Calculated properties

[HSE06 on r²SCAN geometries] a-InGaZnO4 at a low density of 4.75 g/cm³, In atom (neighbours O at 2.01, 2.03, 2.07 and 2.10 Å; nearest metal Ga at 3.30 Å; 4.75 Å from the defect) at an O vacancy holding one H (charge 0; as H on metal; the missing O was bonded to 2 In and 1 Ga; nearest metals Ga at 1.7 Å, In at 2.7 Å, Zn at 3.3 Å, Ga at 3.3 Å and In at 3.4 Å) (remark: a learned potential made the glass): local s spin magnetization inside the PAW sphere = 0.002 electrons, p spin population ρp inside the atom's PAW sphere = 0.000 electrons, net spin of d character in the atom's projector augmented-wave sphere = 0.000 electrons